Computed values

Compound; Symmetry; Case; Method; Remark; Result
TaMoSi; Pnma; -; r²SCAN; -; "density 10.98 g/cm³; mean distance to the nearest neighbour 2.517 Å; lattice constant a 6.786 Å; lattice constant b 3.375 Å; lattice constant c 8.056 Å; mean distance from the Ta site to its 9 nearest neighbours 2.813 Å"
Ca2MgAg4Ga3; P-4m2; -; r²SCAN; -; "density 5.861 g/cm³; mean distance to the nearest neighbour 2.732 Å; lattice constant a 4.352 Å; lattice constant c 11.15 Å; mean distance from the Ag site to its first shell of neighbours 2.643 Å"
Ti4FeAu; P4/mmm; -; r²SCAN; -; "density 7.929 g/cm³; mean distance to the nearest neighbour 2.694 Å; lattice constant a 2.967 Å; lattice constant c 10.57 Å; mean distance from the Fe site to its 8 nearest neighbours 2.559 Å"
IrPb; Cmcm; -; r²SCAN; -; "density 15.78 g/cm³; mean distance to the nearest neighbour 2.778 Å; lattice constant a 4.140 Å; lattice constant b 7.176 Å; lattice constant c 5.657 Å; mean distance from the Pb site to its 6 nearest neighbours 2.778 Å"
Al2BNP2; No. 8; -; r²SCAN; -; "density 2.801 g/cm³; mean distance to the nearest neighbour 1.852 Å; lattice constant a 11.20 Å; lattice constant b 3.367 Å; lattice constant c 4.867 Å; β of the conventional cell 114.6 °"
Ga5NP2As2; No. 160; -; r²SCAN; -; "density 4.913 g/cm³; mean distance to the nearest neighbour 2.262 Å; lattice constant a 3.803 Å; lattice constant c 46.50 Å; mean distance from the Ga site to its first shell of neighbours 2.321 Å"
Ga6C3N2; No. 166; -; r²SCAN; -; "density 6.017 g/cm³; mean distance to the nearest neighbour 1.947 Å; lattice constant a 3.308 Å; lattice constant c 42.13 Å; mean distance from the Ga site to its first shell of neighbours 1.977 Å"
Cu2Bi2SnO4SeS; Cmcm; -; r²SCAN; -; "density 8.406 g/cm³; mean distance to the nearest neighbour 2.320 Å; lattice constant a 5.328 Å; lattice constant b 23.38 Å; lattice constant c 5.320 Å; mean distance from the Sn site to its 8 nearest neighbours 2.258 Å"
CsRbIn2Br4; No. 5; C2 order with 67% unlike pairs; r²SCAN; -; "density 3.945 g/cm³; mean distance to the nearest neighbour 3.089 Å; lattice constant a 23.84 Å; lattice constant b 9.356 Å; lattice constant c 8.731 Å; β of the conventional cell 95.59 °"
Hg2SnGeBi3P; P1; -; r²SCAN; -; "density 7.987 g/cm³; mean distance to the nearest neighbour 2.597 Å; lattice constant a 6.411 Å; lattice constant b 6.604 Å; lattice constant c 7.537 Å; mean distance from the Bi site to its 4 nearest neighbours 2.958 Å"
W6InSn; No. 200; -; r²SCAN; -; "density 16.59 g/cm³; mean distance to the nearest neighbour 2.632 Å; lattice constant a 5.115 Å; mean distance from the W site to its 14 nearest neighbours 2.972 Å"
Fe2RhMn3Ni2; No. 160; -; PBEsol; doubtful; "density 9.493 g/cm³; mean distance to the nearest neighbour 2.434 Å; lattice constant a 2.492 Å; lattice constant c 48.47 Å; mean distance from the Rh site to its 12 nearest neighbours 2.536 Å"